Simulation summary

According to r2SCAN, SrRh2(SeO3)4 [P2/m] has a formation energy per atom of -1.17 eV atom⁻¹.
At the r2SCAN level, ZrInFeS3 [Cmcm] shows a formation energy per atom of -1.06 eV atom⁻¹.
According to r2SCAN+U, V2Yb2O7 pyrochlore has a formation energy per atom of -3.02 eV atom⁻¹.
According to r2SCAN, Pd5ZrCa4 [P4/mmm] has a formation energy per atom of -0.67 eV atom⁻¹.
At the r2SCAN level, Fe2Al9 [P21/c] shows a formation energy per atom of -0.14 eV atom⁻¹.
At the r2SCAN level, VTa6Ti2 [C2/m] shows a formation energy per atom of 0.05 eV atom⁻¹.
At the r2SCAN level, RbSeO2Cl [P21/m] shows a formation energy per atom of -1.30 eV atom⁻¹.
According to r2SCAN, IrAu2Sn6 [Immm] has a formation energy per atom of -0.12 eV atom⁻¹.
According to r2SCAN+rVV10, C8H24Cl2CuN4O8 [P-1] has a formation energy per atom of -0.22 eV atom⁻¹.
At the r2SCAN+rVV10 level, C18H16CoN14O2 [P-1] shows a formation energy per atom of -0.03 eV atom⁻¹.
According to r2SCAN+U, W2VMnLi4O12 [P1] has a formation energy per atom of -2.29 eV atom⁻¹.
At the r2SCAN level, AlZn2La5 [I4/mcm] shows a formation energy per atom of -0.26 eV atom⁻¹.
At the r2SCAN+U level, UYRa2O6 [I4/m] shows a formation energy per atom of -3.55 eV atom⁻¹.
According to r2SCAN, Co6ZrHf5 [Immm] has a formation energy per atom of -0.40 eV atom⁻¹.
At the r2SCAN level, Ga2Rh4VSc [P4/mmm] shows a formation energy per atom of -0.81 eV atom⁻¹.
At the r2SCAN level, ZrCu4Al2 [P21/m] shows a formation energy per atom of -0.29 eV atom⁻¹.
At the r2SCAN level, BiSnPd4Mg2 [R-3m] shows a formation energy per atom of -0.56 eV atom⁻¹.
At the r2SCAN level, Sr4Ta2O9 [P21/c] shows a formation energy per atom of -3.28 eV atom⁻¹.
At the r2SCAN level, PdAg3F8 [C222] shows a formation energy per atom of -1.33 eV atom⁻¹.
At the r2SCAN level, InTi8Sb2 [C2/m] shows a formation energy per atom of -0.33 eV atom⁻¹.
At the r2SCAN level, WNa3O4F [Pnma] shows a formation energy per atom of -2.46 eV atom⁻¹.
At the r2SCAN level, GaFe4Mn [P-1] shows a formation energy per atom of -0.05 eV atom⁻¹.
According to r2SCAN, Zr2NiAl5 [Pbam] has a formation energy per atom of -0.56 eV atom⁻¹.
According to r2SCAN, Pt2Rh3Fe2 [Cmmm] has a formation energy per atom of -0.12 eV atom⁻¹.